We ran r2SCAN on CaCuO3 [Pnma] and found that its computed band gap is 0.00 eV.
When LiZnGe [Pnma] (no spin) is calculated with r2SCAN, the formation energy is -0.21 eV per atom.